According to DFT-PBE, tetragonal O6PbSn2Sr (I-42m) (uniaxially strained by -1% along [110]) has an electron effective mass of 0.44 m_0. According to GFN1-xTB (tight binding), orthorhombic S4Zr3 (Cmmm) has a calculated bandgap of 0.00 eV. According to PET-MAD-S 1.6 (machine-learned potential), cubic GaS (F-43m) (remark: doubtful: it includes the strain energy of another functional's geometry) has a relative energy E_rel (reference: R-3m structure) of 704.9 meV per atom. Experiment gives AsIn (P63mc) a = 4.274 Å (wurtzite). Experiment gives AsIn (cubic, F-43m) a density of 5.667 g/cm³ (300 K). At the DFT (r2SCAN) level, wurtzite AsIn shows a density ρ of 5.529 g/cm^3, a mean nearest-neighbor separation of 2.643 Å, a lattice parameter along the a axis of 4.310 Å, a c-axis length of 7.084 Å and an average of the 4 shortest interatomic distances from the In site of 2.645 Å. At the DFT (r2SCAN) level, YNbCoAu (Amm2) shows a DOS within ~0.2 eV of E_F of 0.464 states/eV per atom and an average electron speed at the Fermi level of 3.836 10⁵ m/s. At the DFT-PBE level, tetragonal ordered HgS0.25Te0.75 (P-4m2) shows a ΔE_f of -0.13 eV atom⁻¹. Experiment gives unstrained BaO3Zr (cubic perovskite, Pm-3m) a band gap of 5.3 eV. According to HSE06@PBE, tetragonal BaO3Zr (I4/mcm) (uniaxially strained by -1% along [001]) has a calculated bandgap of 5.08 eV. According to DFT-PBEsol, K2BrCl (P4/mmm) has a ΔE_f of -1.87 eV atom⁻¹. At the DFT-PBEsol level, tetragonal ordered Sn0.25Ge0.75Se2 (P-4) shows a hole effective mass m_h* harmonically averaged over directions of 0.380 m_0. According to hybrid DFT (HSE06), a sheet of NiCl2 has a calculated bandgap of 4.09 eV. According to rigid-ion Morse (force field), monoclinic ordered Mg0.4Zn0.6O (Cm) has an atomic volume of 11.8 Å3/atom. According to HSE06@PBE, orthorhombic ordered Hf0.25Zr0.75O2 (Amm2) (ε_biax = -3% in the (001) plane, all other strains zero) has a calculated bandgap of 6.34 eV. According to PBEsol+SOC, orthorhombic TiW (Cmmm) (uniaxially strained by +1.2% along [001]) has a DOS within ~0.2 eV of E_F of 1.412 states/eV per atom and an average electron speed at the Fermi level of 3.815 10⁵ m/s. According to WC, Cr3Si-type AlNb3 has an atomic volume of 17.1 Å3/atom. According to rVV10, hexagonal N2SiZn (P-6m2) has an atomic volume of 12.3 Å3/atom. At the DFT (LDA) level, an ultrathin sheet of CrPSe4 (isotropic in-plane strain of +6%) shows a highest spin magnetic moment among all atomic sites of 3.243 μ_B.